C$_{11}$H$_{9}$F$_{2}$NO$_{2}$ (space group No. 2); HSE06; computed least direct gap 3.54 eV; computed band gap with spin-orbit coupling 3.48 eV
Cs$_{3}$Mo$_{2}$Cl$_{9}$ (space group No. 194); HSE06; computed least direct gap 3.67 eV